Calculated properties

According to PBEsol, orthorhombic Be2CdZnSe4 in Amm2, No. 38 has a hole eff. mass (directional harmonic avg.) of 0.322 m₀, an isotropic shear modulus μ (Hill approximation) of 30.94 GPa, a Young's modulus (Voigt–Reuss–Hill average) of 80.44 GPa, a ν (Hill average) of 0.300 and a polycrystalline longitudinal sound velocity of 4.602 km/s.

At the r²SCAN level, tetragonal BaSO4 (barium sulphate) in I41/amd, No. 141 (remark: doubtful) shows a hole eff. mass (directional harmonic avg.) of 5.483 m₀.

According to rVV10, rhombohedral Sn3SeS5 in R3, No. 146 has a hole eff. mass (directional harmonic avg.) of 0.675 m₀, an isotropic shear modulus μ (Hill approximation) of 19.95 GPa, a Young's modulus (Voigt–Reuss–Hill average) of 50.53 GPa, a C11 of 110.3 GPa and a C12 of 32.02 GPa.

At the PBEsol level, Al4NP2As in Pmm2 (remark: doubtful) shows a hole eff. mass (directional harmonic avg.) of 0.367 m₀.

At the r²SCAN level, monoclinic Mg2Si2PAs3 in C2, No. 5 shows a hole eff. mass (directional harmonic avg.) of 0.292 m₀.

According to MVS, trigonal PSCl in P3m1, No. 156 has a hole eff. mass (directional harmonic avg.) of 0.933 m₀.

According to r²SCAN, triclinic Al4S2TeSe3 in P1, No. 1 has a hole eff. mass (directional harmonic avg.) of 1.195 m₀, a largest normal-mode wavenumber at the simulation cell's Brillouin-zone center of 488.7 cm⁻¹ and a mixing energy relative to Al2SSe2 and Al2STe2 in the Imm2 structure of 11.18 meV per atom.

According to r²SCAN, orthorhombic Ag2HgSiTe4 in Pmn21, No. 31 has a hole eff. mass (directional harmonic avg.) of 0.157 m₀.

At the r²SCAN level, rhombohedral Cd5S3SeTe in R3m, No. 160 (remark: doubtful: the gap is so narrow that the bands may be inverted) shows a hole eff. mass (directional harmonic avg.) of 0.272 m₀.

According to TM, Sr3VPO8 in R3m has a hole eff. mass (directional harmonic avg.) of 2.429 m₀.

According to AM05, trigonal LaScCu2O4 in P-3m1, No. 164 (remark: doubtful) has a hole eff. mass (directional harmonic avg.) of 1.504 m₀.

At the HLE17 level, monoclinic K2ThSnSe2S2 in P2/m, No. 10 (remark: doubtful) shows a hole eff. mass (directional harmonic avg.) of 0.801 m₀.